Formula; System; Functional; Remark; Ground-state O partial charge from intrinsic atomic orbitals [e]
SiO2 on Si(001) (model 2); "O atom (bonded to 1 H at 0.98 Å and 2 Si at 1.77 to 1.78 Å; bonded to the added H; 4.8 Å into the amorphous SiO2 from the interface) at interstitial H (charge +1; 5.4 Å into the amorphous SiO2 from the interface) in a stack"; HSE; one small model of the interface; -0.75
HfSiO4 on (001)-oriented Si; "O atom (bonded to 2 Si at 1.64 to 1.65 Å with an angle of 141°; 4.1 Å from the defect's centre; 0.1 Å into the Si from the interface) at a Si dangling bond (backed by three Si) (charge 0; spin moment 1 μB; 0.7 Å into the Si from the interface) in a stack"; HSE; one small model of the interface; -0.90
4H-SiC/SiO2 heterostructure formed on the polar faces; "O atom (bonded to 1 H at 1.03 Å and 2 Si at 1.74 to 1.82 Å; 2.8 Å from the defect's centre; 1.0 Å into the amorphous SiO2 from the interface at the Si face (0001) of 4H-SiC) at interstitial H (charge +1; 3.8 Å into the amorphous SiO2 from the interface at the Si face (0001) of 4H-SiC) in a stack"; HSE; "one small model of the interface; a bond of the stack has broken"; -0.76